Calculated properties

| formula | symmetry | method | result |
|---|---|---|---|
| Zn₅Ga₇ | C2/m | r2SCAN meta-GGA | unscreened plasma energy of free electrons 9.16 eV; least unscreened plasma energy over polarisations 8.02 eV; lowest plasmon 13.51 eV; plasmonic quality −ε1/ε2 at 633 nm 2.2; sunlight absorbed by an opaque piece 9 %; daylight through a 10 nm film 8 % |
| RbLiP₂O₆ | Fdd2 | r2SCAN meta-GGA | calculated least direct gap 6.07 eV |
| CaNiFeO(PO₄)₂ | Pnma | HSE06 hybrid DFT | calculated least direct gap 1.81 eV |
| Ag₂V₃SbS₆ | Amm2 | r2SCAN meta-GGA | nearest neighbours (V–S) 2.33 Å; nearest neighbours (Ag–S) 2.60 Å; nearest neighbours (Sb–S) 2.66 Å |
| CrCuAl2 | P4/mmm | r2SCAN meta-GGA | mean Bader charge (Cr) -0.30 e; mean Bader charge (Cu) -1.24 e; mean Bader charge (Al) 0.77 e |
| ScPdAg2 | Pmmn | r2SCAN meta-GGA | states at the Fermi level 0.42 per eV per atom |
| LiSr3IrO6 | C2/c | r2SCAN meta-GGA | electron density of states mass 11 m_e; effective density of conduction states at 300 K 9e+20 per cm³; distance to the next conduction band of its spin 0.00 eV; hole mass 13 m_e; hole density of states mass 15 m_e; effective density of valence states at 300 K 1.4e+21 per cm³ |
| CaGd₂Te₄ | P2/m | HSE06 hybrid DFT | calculated band gap 1.22 eV |
| Sc2Nb3Si3 | Amm2 | r2SCAN meta-GGA | electrons per atom (filled shells, Sc 3d) 1.9; band centre from the Fermi level (filled shells, Sc 3d) -1.75 eV; electrons per atom (filled shells, Nb 4d) 4.4; band centre from the Fermi level (filled shells, Nb 4d) -2.32 eV; electrons per atom (filled shells, Si 3p) 3.0; band centre from the Fermi level (filled shells, Si 3p) -3.07 eV |
| Ca₅P₈ | C2/m | r2SCAN meta-GGA | bulk over shear modulus 1.36; longitudinal sound speed 6.63 km/s; transverse sound speed 4.04 km/s; mean sound speed 4.46 km/s; Debye temperature 471 K; minimum lattice thermal conductivity 1.0 W/(m K) |
| ordered Ba₀.₅Sr₀.₅Sn₂ | P2/m | r2SCAN meta-GGA | formation energy -0.64 eV/atom |
| CsTl2AgBr4 | Cmcm | r²SCAN+rVV10 | field gradient Vzz (Cs) -0.71 ×10²¹ V/m²; field gradient's asymmetry (Cs) 0.77; quadrupole coupling size (Cs) 0.059 MHz; highest NQR line (Cs) 0.012 MHz; field gradient Vzz (Tl) 1.94 ×10²¹ V/m²; field gradient's asymmetry (Tl) 0.44 |
| CuSbTe₃ | P2₁/m | r²SCAN+rVV10 | permittivity at 633 nm (ε1) 6.1; permittivity at 633 nm (ε2) 22 |
| Sr₆Bi₃As | P2₁/c | r²SCAN+rVV10 | field gradient Vzz (As) 4.26 ×10²¹ V/m²; field gradient's asymmetry (As) 0.83; quadrupole coupling size (As) 32.0 MHz; highest NQR line (As) 17.8 MHz |
| C₁₅H₁₀BrNO₂ | Cc | r²SCAN+rVV10 | mean Bader basin volume (C) 10.6 Å³; mean Bader basin volume (H) 6.5 Å³; mean Bader basin volume (O) 15.5 Å³; mean Bader basin volume (N) 10.6 Å³; mean Bader basin volume (Br) 30.3 Å³ |
| YAs₂O₄Cl | P42₁2 | HSE06 hybrid DFT | calculated least direct gap 4.35 eV; calculated band gap with spin-orbit coupling 4.29 eV |